Calculated properties

compound, space group, case, functional, remark, result
hexagonal WPd3, No. 194, -, HSE06, -, formation energy 0.00 eV/atom
monoclinic CsRbBr4, No. 12, -, WC, doubtful: it includes the strain energy of another functional's geometry, energy of mixing from CsBr2 and RbBr2 in the C2/m structure 2.150 meV/atom
orthorhombic TiNiGe, No. 62, "(001) plane strained biaxially by +1.5%, remaining dimensions unchanged", r2SCAN, -, mean distance to the nearest neighbour 2.461 Å; shortest distance from Ti to its first shell of neighbours 2.636 Å; longest distance from Ti to its first shell of neighbours 3.015 Å
monoclinic OsAlO4, No. 14, -, PBEsol, without LO-TO splitting, highest zone-center phonon frequency 759 cm-1
Mg2CdZn2Te5, R3m, -, SCAN, doubtful: it includes the strain energy of another functional's geometry, formation energy -0.66 eV/atom
tetragonal TaNb2Au3, No. 123, -, MACE-MPA-0 (machine-learned potential), -, volume 17.6 Å³/atom
trigonal InAl2N3, No. 156, P = 1.5 GPa, PBEsol, -, lowest optical phonon at the zone centre (negative if imaginary) 105.0 cm⁻¹; mean lattice thermal conductivity at 300 K 82.23 W/(m K); lattice thermal conductivity across the c axis at 300 K 101.9 W/(m K); lattice thermal conductivity along the c axis at 300 K 42.96 W/(m K); mean lattice thermal conductivity at 300 K with a single isotope of each element 82.73 W/(m K)
tetragonal AgCuZnSiTe4, No. 82, -, PET-MAD-S 1.6 (machine-learned potential), -, shear modulus (Hill average) 19.71 GPa; Young's modulus (Hill average) 52.24 GPa; elastic constant C11 64.85 GPa; elastic constant C12 41.55 GPa; elastic constant C13 42.19 GPa; elastic constant C33 67.46 GPa